Calculated properties

At the RPA@r2SCAN level, CO2 (P42/mnm, tetragonal) shows a total energy with respect to the Cc structure of 1073 meV atom⁻¹.